Crystal, Space group, System, Theory, Result
Li₄Be₃O₅, Imm2, -, r²SCAN, theoretical density 2.53 g cm⁻³; decomposition energy (negative if stable) 44 meV/atom; energy of cohesion 5.10 eV atom⁻¹
HfTiO₄ (hafnium titanate), I4₁md, no spin, r²SCAN, mean atomic volume 11.5 A^3/atom
BaZn₃O₄, C222₁, -, r²SCAN, calculated band-gap energy 1.91 eV
MnFeGe, P3̄m1, -, r²SCAN, elastic shear modulus 56 GPa; elastic modulus 141 GPa
PrZn3, Pnma, (211) surface, r²SCAN, surface formation energy 1.10 J m⁻²
Ba₃Mo₂O₈, C2, -, r2SCAN+U, elastic shear modulus 25 GPa; elastic modulus 65 GPa
NaCu₂ScF₈, P4/mcc, -, r2SCAN+U, max. atomic moment 0.79 μ_B; magnetisation μ0M 0.00 T; energy by which FM order is favored over the best competing order -2 meV per magnetic atom
CaBiO(PO₄), P2₁/c, -, HSE06, calculated Eg (direct) 5.39 eV